Calculated properties

We ran r²SCAN on the (101) surface of SrMnSb2 (P4/nmm, tetragonal) (d_slab = 8.1 Å) (remark: not the ground state) and found that its net magnetization is 0.82 Bohr magnetons per atom.
When IrNi3Pd2 (Amm2) is calculated with r²SCAN, the net magnetization is 0.65 Bohr magnetons per atom.
When RuRh2NiAl4 (Amm2, orthorhombic) is calculated with SOGGA, the DOS near EF (about ±0.4 eV) is 0.309 states/eV per atom.
When a selenium-on-germanium substitution (Se_Ge) in kesterite Cu2ZnGeS4 (sublattice concentration 1/4) is calculated with r²SCAN, the ΔE_sub is 2.97 eV.
We ran HSE on the (100) surface of Rb2MnHgCl6 (Fm-3m, cubic) (d_slab = 14.4 Å) (remark: not the ground state) and found that its max. atomic spin moment ms is 4.583 Bohr magnetons.
When Ir2RhPt (P4/mmm) is calculated with optB88-vdW, the DOS near EF (about ±0.4 eV) is 1.308 states/eV per atom.
When Ti2VSe6 (C2/m, monoclinic) is calculated with mBEEF (remark: doubtful: it includes the strain energy of another functional's geometry), the heat of formation is -0.99 eV/atom.
We ran GGA-PBEsol on the (110) surface of MgRuNiAl (F-43m) (8.4 Å film) (remark: doubtful) and found that its DOS near EF (about ±0.2 eV) is 0.797 states/eV per atom.
When Cs2TaVCl12 (P2/m, monoclinic) is calculated with r²SCAN, the heat of formation is -1.65 eV/atom.
We ran r2SCAN+SOC on the (11-20) surface of La3As2S (P-3m1) (12.8 Å film) (remark: doubtful) and found that its DOS near EF (about ±0.2 eV) is 0.427 states/eV per atom.
We ran LDA on Pd5Au2Cu (I4/mmm, tetragonal) and found that its DOS near EF (about ±0.4 eV) is 1.124 states/eV per atom.
When AuSnSb (R3, rhombohedral) is calculated with SCAN, the DOS near EF (about ±0.4 eV) is 0.419 states/eV per atom.
We ran rev-vdW-DF2 on a 2D sheet of TaWS3Se (Pm, monoclinic) (1-layer slab) and found that its DOS near EF (about ±0.2 eV) is 0.390 states/eV per atom.
We ran HSE03 on the (10-10) surface of Mg2Pd3Sn (P-3m1, trigonal) (d_slab = 11.7 Å) and found that its work function Φ is 3.64 eV.
When the (100) surface of SrCrMn2F8 (Cmmm, orthorhombic) (d_slab = 10.5 Å) is calculated with r2SCAN+rVV10 (remark: not the ground state), the max. atomic spin moment ms is 4.422 Bohr magnetons.
When a neutral phosphorus vacancy (V_P) in NaCl-type ScP (P-rich limit, 32-atom supercell) is calculated with LDA, the defect formation energy is 3.11 eV.
When neutral interstitial germanium (Ge_i) in SrRuGe3 (P63/mmc, hexagonal) (30-atom supercell, elemental reference states) is calculated with GGA-PBEsol, the defect formation energy is 2.86 eV.
When Al substituting for Ga (13-fold site) in BaPtPd2Ga4 (R-3m) (1 in 16) is calculated with GGA-PBEsol, the DOS near EF (about ±0.4 eV) is 0.389 states/eV per atom.
We ran vdW-DF-cx on RuPd3Si3Ge (Pm, monoclinic) and found that its atomic volume is 14.8 Å³/atom.
When a ruthenium-on-copper substitution (Ru_Cu) in orthorhombic Cu2GeSe3 (sublattice concentration 1/10) is calculated with SOGGA11 (remark: doubtful: it includes the strain energy of another functional's geometry), the ΔE_sub is 1.49 eV.
When neutral interstitial lanthanum (La_i) in SrLaCoH6 (F-43m, cubic) (36-atom host supercell) is calculated with HSE, the DOS near EF (about ±0.4 eV) is 0.051 states/eV per atom, the spin polarization around the Fermi energy is 88.40 % and the max. atomic spin moment ms is 1.528 Bohr magnetons.
When Pd2PtAgO6 (Cmmm, orthorhombic) is calculated with PBEsol+DMFT, the maximum dynamically screened moment of a d shell in the paramagnetic state is 0.033 Bohr magnetons, the largest instantaneous d-shell moment m_inst is 1.138 Bohr magnetons and the mass enhancement factor is 1.011.
When the (100) surface of MgCd2SSe2 (Cmc21, orthorhombic) (d_slab = 18.9 Å) is calculated with HSE03, the calculated minimum direct band gap is 2.519 eV.
We ran r2SCAN+D3(BJ) on GaSF (Pnnm) and found that its electron effective mass m* is 0.35 m_0.